Task: estimate the HSE06 result for rhombohedral ScIn$_{2}$AlN$_{4}$ (space group R-3m).
Answer: calculated smallest direct gap 2.918 eV